Simulation summary

Calculations on Si diffusing along a symmetric Σ5 (210)[001] tilt boundary in BCC tungsten with DFT (PBEsol) (remark: the same calculation in r2SCAN missed its lab check; may depend on the cell's width) yield a ΔE for moving the solute from its most stable bulk W site to the segregation site (negative = downhill) of -2.06 eV.